DFT results

r²SCAN ΔSCF on HSE06 geometries run on Si₀.₅Ge₀.₅ biaxially strained to match the underlying Si(001) substrate, Si atom (bonded to 1 Si at 2.36 Å and 2 Ge at 2.39 to 2.56 Å; 2.0 Å from the defect's centre; 3.5 Å into the Si0.5Ge0.5 from the interface) at a Ge vacancy (charge 0; 2.1 Å into the Si0.5Ge0.5 from the interface) in a stack (remark: atoms' shifts narrowly missed their lab check; one small model of the interface; the frozen core made Si's shifts 12% too large in test molecules) finished: Si 2p binding energy minus its average over interior sites of the Si₀.₅Ge₀.₅ without the defect = 0.01 eV